First-principles data

formula  theory  result
Al0.6875In0.3125N–GaN heterointerface grown on GaN(0001)  HSE06 with spin–orbit coupling  ΔEc (GaN relative to Al0.6875In0.3125N) 0.211 eV; theoretical band gap Eg of GaN 3.223 eV
Al0.1875Ga0.8125As0.0625P0.9375–AlP heterointerface grown on GaP(001)  HSE06 with spin–orbit coupling  ΔEc (AlP relative to Al0.1875Ga0.8125As0.0625P0.9375) -0.510 eV; ΔEv (Al0.1875Ga0.8125As0.0625P0.9375 relative to AlP) 0.544 eV; theoretical band gap Eg of Al0.1875Ga0.8125As0.0625P0.9375 2.170 eV; theoretical band gap Eg of AlP 2.204 eV